Calculated properties

H3 Li1 Mg1 (R3c) by DD-RSH-CAM -> computed DD-RSH-CAM minimum direct gap minus fundamental gap 0.32 eV
As1 P1 Se3 (P2_1/c) by r2SCAN+rVV10 -> V/N 25.8 Å^3/atom
Ag3SbS4 (Pmn21) by HSE06 -> computed bandgap energy 1.19 eV
rutile germania(110) by r2SCAN+rVV10 -> surface energy 1.46 J m-2
Ba1 Pt1(100) (Fm-3m) by PBE -> E_vac − E_VBM 4.01 eV
TlCl3 (R-3c) by r²SCAN -> high-frequency dielectric constant ε_∞ (r2SCAN) 4.96
Cu(111) at +2% strain, 235 °C, 10000 Pa by RPBE -> minimum site-exchange energy with the second layer 0.00 eV, O + H barrier height 1.05 eV
plutonium monosulfide (R-3m) by r²SCAN -> max. atomic moment 4.88 μ_B, volume magnetization μ_0M 0.00 T, magnitude of the spin polarisation of the Fermi-level density of states 0.0 %, magnetic energy difference ΔE = E_other − E_FM (lowest-energy other order) -137 meV per magnetic atom
K3 La4 Na3 O9 (R3m) by r²SCAN -> E_form -2.59 eV per atom
Ac1 O4 U1 (P4/mmm) by r²SCAN -> V/N 14.5 Å^3/atom
Al1 Be1 C2 Sc1(201) (P2/m) by r²SCAN -> E_vac − E_VBM 3.50 eV
Er2 Li1 N1 S2 (P-3m1) by r²SCAN (remark: 4f moments left out) -> total magnetic moment per atom 0.00 μB per atom
CuAlSiSe4 (I222) by HSE06+D3 -> V/N 21.4 Å^3/atom
B4 Ru1 S4 (P1) by HSE06 -> computed bandgap energy 2.63 eV
Ba2ZnO2Se (P4/mmm) by PBE -> V/N 21.1 Å^3/atom
Er2 Pb1 Rh2 (Cmmm), spin polarisation off by r²SCAN -> V/N 21.9 Å^3/atom
1.7-µm-thick Ga2AsP layer doped at 1 × 10¹⁵ cm⁻³ by VASP (mBJ) (remark: an upper limit) -> log10 tunnel current at BV -20 A/cm²
Ir/Ni1/Co2/Ir1/Au1 multilayer under −1% strain by PBEsol -> strain energy E_strain of the magnet/cap stack 1.98 J m-2
delafossite silver gallium oxide (R-3m) by TASK -> computed difference between the minimum direct gap and the fundamental gap with the TASK functional 1.22 eV
Ge1 In1 O6 Sb1 (P312) by HSE06 -> computed bandgap energy 3.56 eV
MgAl2Se2S2 (R-3m) by r2SCAN+rVV10 -> volumetric mass density 3.64 g/cm^3, ΔE vs. competing phases 121 meV per atom, E_coh 4.14 eV per atom
Ge2 La1 Ni1 (Cmcm) by r²SCAN -> volumetric mass density 7.36 g/cm^3, ΔE vs. competing phases -47 meV per atom, E_coh 4.90 eV per atom, electronic DOS g(E_F) 0.45 per eV per atom
InSe, doped with 10^17.6 cm⁻³ Cd, grown at 650 °C with anion share 0.85 by our DFT code (r2SCAN) -> log10 of the p-type carrier density in 1/cm³ 17.45, log₁₀ of the solute saturation concentration in cm⁻³ 17.98, solute supersaturation Δμ -0.0887 eV
Pb in Ir at 745 °C and −0.3 GPa by PBEsol (remark: positive pressure is hydrostatic tension) -> binding energy between a solute atom and a vacancy 0.809 eV, relaxation volume of the solute 7.14 Å^3, attempt frequency (ν*) 1.91 THz
lutetium sulfide (Pnma) by r²SCAN -> V/N 20.3 Å^3/atom
B12 Mg2 Nb3 Y2 (P-6m2) by r²SCAN -> total magnetic moment per atom 0.00 μB per atom
Al6 Tb2 Th1 (P-3m1), H interstitial (H_{i}) by r²SCAN (remark: 4f moments left out) -> E_b of one added H atom -0.23 eV, excess volume of the cell with one added H atom over the pristine cell 3.6 Å^3, ΔM_tot of the cell on adding one H atom 0.00 μ_B
BeWN2 (P63mc) by r²SCAN -> E_form -0.91 eV per atom
As1 V1 Zr1 (P-62m) by r²SCAN -> total magnetic moment per atom 0.47 μB per atom
Ba1 Be3 O4 (P-62c) by r²SCAN -> E_form -2.94 eV per atom
Ba1 Br4 Zn1 (I4_1/a) by r2SCAN+rVV10 -> V/N 32.1 Å^3/atom
cubic inverse perovskite Ba3SbN by PBE -> E_form -0.81 eV per atom